DFT results

Calculations on TiV3 (space group Cmmm) (start: r²SCAN) with G₀W₀@r2SCAN yield a lifetime of electrons at 2 eV by G0W0 of 4.8 fs, an inelastic mean free path of electrons at 2 eV by G0W0 of 1.1 nm, a lifetime of holes at 2 eV by G0W0 of 2.6 fs, an inelastic mean free path of holes at 2 eV by G0W0 of 0.7 nm and an inelastic mean free path of electrons at 5 eV by G0W0 of 0.6 nm.
With r2SCAN meta-GGA, we obtain for the (112) surface of CoNiSi4 (space group P4/mmm) (no spin) a surface energy of 1.75 J/m2.
With an independent-particle absorption spectrum (r2SCAN+rVV10, shifted to G0W0's gap), we obtain for MgCd2ZnSe4 (space group I-4) a photon energy at which absorption reaches 1 per μm of 2.61 eV, a long-wave birefringence by independent particles of 0.014, a spread of the onset of absorption between polarisations of 0.02 eV, a long-wave refractive index by independent particles of 2.32, an electronic permittivity by independent particles of 5.36 and a computed height of the onset of absorption above the band gap of 0.03 eV.
With r2SCAN, from the optical spectrum, we obtain for ZrTaN (space group P4/nmm) a plasma energy of the free electrons of 5.26 eV.